1. In3STe2 (P-3m1): GGA-PBEsol (remark: without LO-TO splitting) highest-frequency Γ mode without LO–TO splitting 145 cm-1